Simulation summary

- HfF4 (amorphous), reaction HfI* + 3 F* → Hf vacancy + HfF3I(g) at a top Hf atom (originally bonded to 6 F), surface area of 1.39 nm² per cell: HSE06-D3(BJ)//r2SCAN+rVV10 (remark: not checked against measurements; one site of one small amorphous model) E_des(etch product) 2.80 eV
- non-crystalline In–Ga–Zn oxide with [In]:[Ga]:[Zn] = 1:1:2, O atom (bonded to 4 Zn; 3.92 Å from the defect) at interstitial H (charge -1; as a hydroxyl; nearest metals Zn at 2.5 Å, In at 2.6 Å, Zn at 2.6 Å, Zn at 2.9 Å and Zn at 3.0 Å): HSE06 on r2SCAN geometries (remark: such values missed their lab check; a learned potential made the glass; it may ionize in a larger cell; metals trap two of the electrons, and in HSE06 such forms are almost never as stable as charge +1; includes a lasting rearrangement of the glass) C_Q (e²qQ/h) of ¹⁷O 2.34 MHz
- monoclinic (P21/c) Hf0.5Zr0.5O2 with In on 12.5% of the cation sites and Nb on 12.5% of the cation sites, stress-free, one quasi-random Hf12Zr12In4Nb4O64 cell: r2SCAN+rVV10 (remark: not checked against measurements) theoretical band gap (counting any defect levels) 3.3 eV
- the reaction CCHCHCHO* + O* → CCHCHCO* + OH* on W(110): rev-vdW-DF2 (remark: not checked against measurements) ΔrE for separately adsorbed species 0.62 eV
- amorphous In-Ga-Zn oxide (In:Ga:Zn = 4:2:3), O atom (bonded to 2 In and 1 Zn; 2.92 Å from the defect) at an O vacancy holding one H (charge +1; as H on metal; the missing O was bonded to 1 In, 1 Ga and 2 Zn; nearest metals Ga at 1.7 Å, Zn at 2.1 Å, In at 2.5 Å, Zn at 2.8 Å and Zn at 3.5 Å): LAK on r2SCAN geometries (remark: such values missed their lab check; a learned potential made the glass) C_Q (e²qQ/h) of ¹⁷O 4.38 MHz
- O at the coincidence interface of Rh(111) with N-terminated wurtzite AlN(000-1), substituting on the most compressed Rh site, one solute atom per 0.75 nm², matched at 4:3 surface cells, rotated by 30°, AlN strained by -0.1% and -0.1%: r2SCAN (remark: not checked against measurements; an idealized interface, with no sites tried inside the AlN) solute binding energy relative to an interstitial site in bulk Rh, negative if bound -0.84 eV
- non-crystalline InGaZnO4 formed by cooling at 270 kelvin per picosecond, In atom (bonded to 6 O; 2.55 Å from the defect) at an O vacancy (charge +2; the missing O was bonded to 3 In and 1 Zn; nearest metals In at 1.8 Å, Zn at 2.2 Å, In at 2.4 Å, In at 2.6 Å and Zn at 3.3 Å): r2SCAN (remark: such values missed their lab check, which had only other elements; a learned potential made the glass; includes a lasting rearrangement of the glass) ¹¹⁵In quadrupolar coupling constant C_Q -310 MHz, η (EFG) 0.45
- Si0.5Ge0.5(100)-(2×1) with one H per dimer atom, after Br substitution of 4.9 H per nm², surface area of 1.23 nm² per cell: r2SCAN+rVV10 (remark: one random arrangement of the alloy) mean QTAIM (Bader) atomic charge of added Br bonded to 1 Si -0.68 e, mean Br-Si bond length for added Br bonded to 1 Si 2.226 angstrom